{"compound": "Ni2CoMoO6", "space_group": "Cc", "method": "r2SCAN+U", "cell volume per atom [Å³ per atom]": 11.0}